Computed values

hybrid DFT (HSE06) gives Pt at an interstitial site in cubic AsGa (in its lowest form at each charge) an Ω_rel at q = 0 of 16.7 Å3, a dE_f/dε for biaxial strain in the (001) plane, tension positive, q = 0 of -87 meV/%, a rate of change of the formation energy with uniaxial-stress tensile strain along [110], q = 0, lowest value over orientations of -43 meV/% and a dE_f/dε for uniaxial stress ∥ [110] (ε > 0 in tension, q = 0, max. over orientations) of -42 meV/%.
DFT (r2SCAN) gives Al₃Ru₂ (I4/mmm, #139) (Os2Al3-type structure, in tension along [110], other stresses relaxed) a small-strain Young's modulus of 322 GPa.
r2SCAN+rVV10 gives oxygen vacancy (V_O) in the vicinity of the SiO₂/Ge(001) interface (0.5 Å into the amorphous SiO2 from interface 1, total charge 0, reaction: Si-Ge + H2O → Si-OH + H-Ge) (remark: one path at one site in one model; may include a change elsewhere in the stack; more than one step, with one saddle converged; not checked against measurements) an energy at the top of the minimum-energy path relative to the unreacted neutral site and isolated H₂O of 0.43 eV.
PBE0-D3(BJ)/SMD//B3LYP-D4 predicts that hydrolytic cleavage of the indium–nitrogen bond of the InN model compound In(NH₂)₂(NH₃)-NHIn(NH₂)₂(NH₃) by H2O in an aqueous medium (3 further explicit waters, in pure water, hydrolysis) (remark: this method missed its lab check; the change with temperature is unreliable; the metal has fewer neighbors than in many solids, so may react far more easily than its film; the metal may hold too few waters; ωB97M-V's barriers on metals are below measured ones; forms with a further bridge, which can be much lower, were left out) has a log10 of the Eyring rate constant per bond (s⁻¹) in pure water at 80 °C of 6.8 and a log10 of the Eyring rate constant per bond (s⁻¹) in pure water at 160 °C of 7.9.
DFT (r2SCAN) gives a Zn atom (bonded to 4 O; 2.97 Å from the defect) at interstitial H (charge +1; as a hydroxyl; nearest metals Zn at 2.4 Å, Zn at 2.5 Å, Zn at 2.5 Å, Zn at 2.6 Å and Zn at 2.6 Å) in indium zinc oxide (amorphous, 1 In per 5 Zn) (remark: such values missed their lab check; a learned potential made the glass; includes a lasting rearrangement of the glass) a ⁶⁷Zn quadrupolar coupling constant C_Q of -13.3 MHz and an asymmetry parameter of the nuclear quadrupole interaction of 0.59.
DFT (r2SCAN) predicts that nickel at the Σ7 (321)[1̄11] symmetric tilt grain boundary in body-centered cubic molybdenum (substituting on the most open Mo site, one solute atom per 0.93 nm²) (remark: this method missed its lab check) has an energy change on moving the solute from a substitutional site in bulk Mo to the segregation site of -0.07 eV.
LAK on r2SCAN geometries predicts that an O atom (bonded to 2 Ga and 1 Zn; 3.10 Å from the defect) at an O vacancy holding two H (charge +2; as one H on metal and a hydroxyl; the missing O was bonded to 2 Ga and 2 Zn; nearest metals Ga at 1.9 Å, Zn at 1.9 Å, Ga at 2.4 Å, Zn at 2.5 Å and Zn at 3.3 Å) in amorphous Ga-Zn oxide (Ga:Zn = 2:1) (remark: such values missed their lab check; a learned potential made the glass) has a ¹⁷O QCC (C_Q) of 4.87 MHz.
rev-vdW-DF2 predicts that SiH₃Cl* → SiH₂Cl* + H* on the Si-terminated TaSi₂(101̄2) surface with 3.9 N(CH₃)₂/nm² preadsorbed (1.53 nm² cell) (remark: this method missed its lab check on clean surfaces' barriers; the saddle has no imaginary mode on a rigid slab; the layer rearranges into a higher form than its reference, and a lower one may exist; any barrier to entering the layer is left out) has a TS energy vs. gas-phase reactant of -0.18 eV.
PW6B95-D3(BJ)//ωB97X-D3(BJ) predicts that the gas-phase abstraction ScCp2Cl + GeH3 → ScCp2 + GeH3Cl (remark: the same calculation in ωB97M-V missed its lab check on transition metals' reaction enthalpies) has a heat of reaction ΔH at 298 K of 75.7 kJ mol⁻¹.
optB88-vdW on rev-vdW-DF2 geometries gives an ordered monolayer of the carboxylic acid C7HF5O2 (R-COOH → RCOO* + ½ H2, R = pentafluorophenyl) on bare Al(111) surface (4.15 molecules per nm², 2 per cell) (remark: not checked against measurements; noisy by about 0.05 eV) a work function of the bare surface of 4.21 eV.
r2SCAN on HSE06 geometries predicts that the Be-P pair (Be_Ga–P_N) in α-GaN (charge 0, spin 1/2, about Cs symmetry, nucleus: Ga with 4 N at 1.97 to 1.98 Å, 3.14 Å from the atom with the most spin) has a ⁶⁹Ga quadrupole coupling constant of 7.13 MHz and a spin-up minus spin-down electron count in the atom's Voronoi cell of -0.001 electrons.
LC-ωPBE-D3(BJ)/SMD//B3LYP-D4 predicts that the aqueous cleavage of the Si-Si bond of SiH2-SiH2 in the ring SiH2(SiH2)5 (a cluster model of amorphous silicon) by HF (3 further explicit waters, etchant at 1 mol/L, associative path) (remark: this method missed its lab check) has a Gibbs energy change ΔG for forming the prereaction complex from the separated reactants at 25 °C of 25.4 kJ mol⁻¹, a free energy ΔG of the reaction intermediate referenced to infinitely separated reactants (adduct, 25 °C) of 86.1 kJ mol⁻¹, a ΔG‡ measured from the separated reactants at 25 °C (TS2: Si–Si scission and H transfer) of 114.5 kJ mol⁻¹ and a ΔGPC relative to isolated reactants (T = 25 °C) of -31.6 kJ mol⁻¹.
RPBE//rev-vdW-DF2 gives the reaction Ni(iPr-dad)2* → Ni(CH3CH(CH3)NCHCHNC(CH3)CH3)(iPr-dad)* + H* on Al/Ni-terminated NiAl(110) precovered with 21.9 Ni per nm² (1.64 nm² cell, iPr-dad: 1,4-diisopropyl-1,4-diazabutadiene) a TS energy vs. gas-phase reactant of 1.69 eV.
transition-state theory with Eckart tunneling on r2SCAN-D4//ωB97X-D3(BJ) predicts that the gas-phase protolysis WOCl3F + HCl → WOCl4 + HF (remark: the same calculation in ωB97M-V missed its lab check on rates) has a log10 of the high-pressure-limit rate constant (cm³ molecule⁻¹ s⁻¹) at 100 °C of -19.6, a log10 of the high-pressure-limit rate constant (cm³ molecule⁻¹ s⁻¹) at 200 °C of -18.4, a log10 of the high-pressure-limit rate constant (cm³ molecule⁻¹ s⁻¹) at 300 °C of -17.6 and a log10 of the high-pressure-limit rate constant (cm³ molecule⁻¹ s⁻¹) at 400 °C of -16.9.
hybrid DFT (HSE06) gives V_Ge near the SiO₂/Si₀.₇₅Ge₀.₂₅(110) interface with Si₀.₇₅Ge₀.₂₅ coherently strained to Si (6.8 Å into the Si0.75Ge0.25 from interface 1, at a site bonded to 1 Ge + 3 Si) (remark: one site in one model) a M_tot (spin) for charge state 0 of 0.00 Bohr magnetons and a minimum Si–Si distance across the vacancy (q = 0) of 2.80 Å.
transition-state theory on PBEsol gives the Pd monomer at an A step (square microfacet) on Ti(0001) (remark: the same calculation in r2SCAN+rVV10 missed its lab check on barriers; the program warned about an electronic state; the prefactor is assumed, and may be tenfold off) a frequency per pathway of exchange descent at the step edge at 25 °C of 12000 s⁻¹, a frequency per pathway of exchange descent at the step edge at 100 °C of 550000 s⁻¹, a frequency per pathway of exchange descent at the step edge at 250 °C of 4.3e+07 s⁻¹ and a frequency per pathway of exchange descent at the step edge at 400 °C of 4.8e+08 s⁻¹.
RPBE on rescaled r2SCAN geometries predicts that AuAl2 (Fm-3m) (remark: not checked against measurements) has a bulk Sharvin conductance per unit area in the [011] direction at 300 K of 0.698 ×10¹⁵ S/m².
BEEF-vdW on rev-vdW-DF2 geometries predicts that an ordered monolayer of the phosphonic acid C11H26NO3P (R-PO(OH)2 → RPO3H* + ½ H2, R = 11-aminoundecyl) on bare Co(0001) surface (4.76 molecules per nm², 1 per cell) (remark: not checked against measurements; uncertain by about 0.2 μB) has a spin moment of the ferromagnetic slab after coating minus that before of 0.0 μB per molecule.
PBE0-D3(BJ)//ωB97X-D3(BJ) gives the gas-phase ligand exchange HfH2(CH3O)2 + AlH3 → HfH3(CH3O) + AlH2(CH3O) (remark: not checked against measurements) a heat of reaction ΔH at 298 K of 69.1 kJ mol⁻¹.
BEEF-vdW on rev-vdW-DF2 geometries predicts that an ordered monolayer of the phosphonic acid C6H2F5O3P (R-PO(OH)2 → RPO3H* + ½ H2, R = pentafluorophenyl) on bare Pt(111) surface (3 molecules per nm², 1 per cell) (remark: this kind of calculation missed its lab check; such changes were mostly too negative) has a work function difference (coated minus uncoated) of -0.16 eV.
HSE06 at r2SCAN's lattice predicts that the Si-H pair (Si_Y–Hᵢ) in cubic O₃Y₂ (Ia3̄, #206) (charge 0, C3 symmetry, local vibrational mode: the highest of 4, mainly a stretch of Si-H) (remark: the structure may be metastable in r2SCAN) has a mode frequency (harmonic) of 2349 cm⁻¹.
DFT (r2SCAN) gives heavily Mg-doped GaAlAs₂ (P-4m2) with 3.12% substitution on the Al sublattice (3.4×10²⁰ cm⁻³) (ordered alloy, periodic array of neutral dopants, at the undoped r2SCAN lattice, no spin-orbit coupling) (remark: the same calculation in HSE06 missed its lab check) an optical effective mass along c of the undoped host in the rigid-band approximation at the same hole concentration of 0.465 m_e and an optical effective mass perpendicular to the c axis of the undoped host in the rigid-band approximation at the same hole concentration of 0.469 m_e.
harmonic transition-state theory on RPBE//rev-vdW-DF2 gives the reaction Ru(Me-amd)2(CO)* → Ru(Me-amd)2* + CO* on Al/Ru-terminated RuAl(110) (Me-amd: N,N'-dimethylacetamidinate) (remark: the saddle has no imaginary mode on a rigid slab; the barrier may be too low, as DFT didn't follow the whole path) a log10 of the forward rate coefficient in s⁻¹ at 200 °C of 13.0, a log10 of the forward rate coefficient in s⁻¹ at 300 °C of 13.1, a log10 of the forward rate coefficient in s⁻¹ at 400 °C of 13.1 and a lg(k_rev/s⁻¹) at 300 °C, site-normalised, unit coverages of 1.6.
ωB97M-V/C-PCM//B3LYP-D4 predicts that HF-mediated In–O bond scission in the In₂O₃ model cluster In(OH)F(H₂O)-OIn(OH)₂(H₂O) in water (3 further explicit waters, etchant at 1 mol/L, a path on which the metal first binds the new group) (remark: this method missed its lab check; the metal has fewer neighbors than in many solids, so may react far more easily than its film; the metal may hold too few waters; ωB97M-V's barriers on metals are below measured ones; forms with a further bridge, which can be much lower, were left out) has a largest free energy barrier at 25 °C measured from the reactants or any preceding minimum of 48.6 kJ mol⁻¹ and a log10(k_Eyring/s⁻¹) per bond at 25 °C with 1 mol/L etchant of 4.3.
r2SCAN-D4/SMD//B3LYP-D4 gives the aqueous cleavage of the Si-Si bond of Si(OH)3-SiH2PH2 (a cluster model of phosphorus-doped silicon) by water (3 further explicit waters, in pure water, associative path) (remark: this method missed its lab check) a Gibbs energy change ΔG for forming the prereaction complex from the separated reactants at 25 °C of 7.5 kJ mol⁻¹, a free energy of intermediate 1 (adduct) at 25 °C with respect to the separated reactants of 54.1 kJ mol⁻¹, a ΔG‡ measured from the separated reactants at 25 °C (TS2: Si–Si scission and H transfer) of 87.4 kJ mol⁻¹, a ΔG of the second intermediate vs. separated reactants (bond broken, new group bound to the center, 25 °C) of 58.5 kJ mol⁻¹ and a ΔGPC relative to isolated reactants (T = 25 °C) of -92.8 kJ mol⁻¹.
DFT (r2SCAN) predicts that layered hexagonal phase of GaN containing beryllium at 8.33% and zirconium at 8.33% of the cation sites, constrained to stay flat (stress-free, one quasi-random Ga40Be4Zr4N48 cell) (remark: not checked against measurements) has an a-axis length of 3.297 Å and a c-axis lattice constant of 4.811 Å.
rev-vdW-DF2 with spin-orbit coupling predicts that a 5-layer stack of InSe in AbbA BccB CaaC AbbA CaaC stacking (sites lettered from the bottom, anions in capitals) (remark: not checked against measurements) has a conduction band minimum at Γ relative to the top vacuum level of -5.062 eV, a layer 1 character of the conduction-band minimum (bottom layer = 1) of 16 %, a layer 2 character of the conduction-band minimum (bottom layer = 1) of 20 %, a layer 3 character of the conduction-band minimum (bottom layer = 1) of 23 %, a layer 4 character of the conduction-band minimum (bottom layer = 1) of 23 % and a layer 5 character of the conduction-band minimum (bottom layer = 1) of 18 %.
DFT (r2SCAN) gives an O atom (bonded to 2 Ga and 1 Zn; 3.20 Å from the defect) at an O vacancy holding one H (charge -1; as H on metal; the missing O was bonded to 2 Ga and 1 Zn; nearest metals Ga at 1.7 Å, Ga at 2.0 Å, Zn at 2.2 Å, Ga at 3.6 Å and Ga at 3.6 Å) in gallium zinc oxide (amorphous, 1 Ga per 1 Zn) (remark: not checked against measurements; a learned potential made the glass; metals trap two of the electrons; without the cell's charged background, about 0.2 eV higher per unit of positive charge; with the core hole its sign may differ) an O 1s binding energy shift without final-state effects, relative to the O average in the defect-free film of -0.32 eV and a defect-induced initial-state shift in the O 1s binding energy of the same atom of -0.43 eV.
r2SCAN with HSE06 band edges + a polaron self-interaction correction gives Sr on Si's site in Si2CN4 (Aea2) a zero-phonon line for electron capture in charge state -1 of 3.33 eV, a Franck–Condon shift for electron capture at charge -1 of 0.98 eV, an average phonon energy for electron capture in charge state -1 of 93 meV, a classical barrier for electron capture by multiphonon emission at a center of charge -1 of 1.42 eV and an emission FWHM at 300 K for electron capture in charge state -1 of 0.73 eV.
DFT (PBEsol) gives a stepped Nb(110) surface with a single Ti adatom at a close-packed step (remark: the same calculation in r2SCAN+rVV10 missed its lab check on metal adatoms; functionals disagree on its spin) an E_ads at the step foot (vs. free atom, negative = bound) of -5.916 eV.
ωB97M-V/SMD//B3LYP-D4 with no outer waters gives the aqueous conversion of [Zr(C2H3O2)2(H2O)4]²⁺ (dodecahedral, singlet, ligand bound by 4 carboxyl O) to [Zr(C2H3O2)2(H2O)6]²⁺ (dodecahedral, singlet, ligand bound by 2 carboxyl O) (balanced by liquid water; ligand, in any protonation state: acetate) (remark: not checked against measurements) a Gibbs energy change under standard-state conditions at 25 °C of 25.0 kJ mol⁻¹.
ωB97M-V//ωB97X-D3(BJ) predicts that the gas-phase dissociation TeCl(OSiMe3)⁺ → TeCl⁺ + OSiMe3 (remark: not checked against measurements) has a dissociation energy D_0 of 3.72 eV.